DFT results

MoNbSe2Te2 (space group P-6m2, #187), external pressure of 1.5 GPa by PBE+D3(BJ) => dilatation ΔV/V -3.081 %
Mo3W2 (space group C2/m, #12), +2% [001] uniaxial strain, lateral dimensions fixed by GGA-PBE => computed E_gap 0.0 eV
SnIn3 (space group Cmmm, #65), under biaxial strain of -0.75% in the (010) plane by r²SCAN (remark: doubtful) => ΔE vs. the undeformed cell 0.866 meV per atom
FeMn9V2O16 (space group C2/m, #12) by PBE+U => length of lattice vector a 19.78 Å, lattice parameter b 6.249 Å, cell parameter along the c axis 5.536 Å, cell angle beta (conventional cell) 99.60 deg
FeCo2NiB2 (space group Cm) by GGA-PBEsol => ρ_calc 8.287 g/cc, mean nearest-neighbour distance 2.102 Å, length of lattice vector a 6.928 Å, lattice parameter b 4.173 Å, cell parameter along the c axis 4.938 Å, cell angle beta (conventional cell) 134.5 deg
LaSm (space group P4/mmm, #123) by GGA-PBEsol => length of lattice vector a 3.616 Å, cell parameter along the c axis 5.069 Å, ρ_calc 7.247 g/cc, mean nearest-neighbour distance 3.600 Å, minimum pair distance r_min around Sm sites 3.600 Å
CdPdHf4 (space group C2/m, #12), uniaxial [010] strain of -2% by SevenNet-l3i5 (machine-learned potential) => volume per atom 21 A^3/atom
AgYK2Br6 (space group Fm-3m, #225) by r2SCAN+rVV10 (remark: doubtful: it includes the strain energy of another functional's geometry) => formation energy from the elements -1.9 eV per atom
ZnCd5S6 (space group R3, #146), under biaxial strain of -1% in the (0001) plane by GGA-PBEsol => length of lattice vector a 6.977 Å, cell parameter along the c axis 20.07 Å, ρ_calc 4.826 g/cc, mean nearest-neighbour distance 2.430 Å, min. Zn–1NN distance 2.332 Å, maximum distance from Zn to its first-shell neighbors 2.345 Å
MgCdZn2Te4 (space group Pm), -0.75% biaxial strain in the (001) plane by GGA-PBE => conduction-band effective mass 0.10 m_0
GdB2C2 (space group P4/mbm, #127) by PBE+U => largest local magnetic moment (spin contribution) 6.910 Bohr magnetons
CaZn3O4 (space group P3m1) by GGA-PBEsol => lowest zone-centre optic mode frequency (negative when imaginary) 47.06 1/cm
HfGeO4 (space group Cmmm, #65), under biaxial strain of +2% in the (001) plane by SevenNet-0 (machine-learned potential) => ΔE vs. the undeformed cell 9.537 meV per atom, mean in-plane stress σ∥ (positive = tensile) 6.562 GPa
GeSSe (space group P3m1) by PET-OMAD-S+D3(BJ) (machine-learned potential) => lowest zone-centre optic mode frequency (negative when imaginary) 164.2 1/cm
Ga8IrRu2Gd3 (space group Immm, #71) by PBE+U => largest local magnetic moment (spin contribution) 6.940 Bohr magnetons
CdCoSb2S2 (space group Pm, #6) by DFT-LDA (remark: without LO-TO splitting) => highest optical phonon frequency at Γ 307 1/cm
Mg2RbAsSe (space group I-4m2, #119) by GGA-PBE (remark: doubtful) => static εr 11
TiZrBa2O6 (space group P4/mmm, #123) by GGA-PBE => mh* (harmonic average over directions) 1.155 m_0
HfNiSi (space group F-43m) by SevenNet-l3i5 (machine-learned potential) => volume per atom 16 A^3/atom
Ni4SiGe3 (space group Pm) by r²SCAN => volume per atom 13 A^3/atom
Cd2SeTe (space group P-4m2, #115) by HSE06@PBE => computed Eg^dir 1.244 eV
Al5PAs3Sb (space group Imm2, #44), under biaxial strain of -1.2% in the (001) plane by GGA-PBE => length of lattice vector a 4.044 Å, lattice parameter b 4.044 Å, cell parameter along the c axis 29.22 Å, ρ_calc 3.562 g/cc, mean nearest-neighbour distance 2.476 Å, min. P–1NN distance 2.419 Å
GeSn3O8 (space group P2/m) by HSE => computed Eg^dir 2.819 eV
InGaN2 (space group P3m1) by DFT-LDA => compression modulus 166 GPa